Computed values

crystal, case, theory, remark, C_Q(¹⁷O) [MHz]
amorphous InGaZnO4, "O atom (bonded to 2 In and 2 Zn; 3.23 Å from the defect) at interstitial H (charge -1; as a hydroxyl; nearest metals Ga at 2.4 Å, In at 2.5 Å, In at 2.7 Å, In at 2.9 Å and In at 3.1 Å)", HSE06 on r²SCAN geometries, "such values missed their lab check; a learned potential made the glass; metals trap two of the electrons, and in HSE06 such forms are almost never as stable as charge +1; includes a lasting rearrangement of the glass; the sign means little, as η is near 1", -1.13